DFT results

m-hafnium dioxide, nitrogen-for-oxygen substitution, O site with 3 Hf ligands, mean bond length 2.08 Å, net spin moment 1 μB when the charge is +6 and 0 μB when it is +5, metastable geometry at charge +5; HISS (remark: it has rearranged away from the named sites; an unsure charge correction; such values missed their lab check); Franck–Condon shift d_FC in charge state +6, from the geometry of charge state +5 1.82 eV; Huang-Rhys parameter for charge state +6, from the relaxed geometry of charge state +5 56; effective mode energy in charge state +6, one-dimensional +6/+5 configuration coordinate 29 meV; Franck–Condon shift d_FC in charge state +5, from the geometry of charge state +6 2.00 eV; Huang-Rhys parameter for charge state +5, from the relaxed geometry of charge state +6 51; effective mode energy in charge state +5, one-dimensional +6/+5 configuration coordinate 36 meV